Simulation summary

WSe2, freestanding sheet, two layers, turned 180°, Se over a hollow | PW91 | electron affinity (EA): 3.58 eV
SnSiCS, freestanding sheet, two layers, turned 180°, Sn over Sn | DFT-LDA (remark: doubtful) | IP: 3.76 eV
ordered Hf0.5Zr0.5Cl4 (P-1), 2 + 2 superlattice | GLLB-SC (remark: doubtful) | m_h* (harmonic average over directions): 1.940 m₀
MgCdZn2O4 (Pm), 1 + 1 superlattice | SevenNet-l3i5 (machine-learned potential) | average volume per atom: 13.4 Å³ per atom